crystal & symmetry & case & functional & remark & ideal tensile strength (ITS, first local maximum in true stress) [GPa] & engineering tensile strain at peak stress [%] \\
\hline
indium arsenide & F4̄3m & under a constant hydrostatic pressure of 8 GPa, in tension along [111], other stresses relaxed, stress and strain counted from the hydrostatic state & RPBE & not checked against measurements & 15.7 & 22.5 \\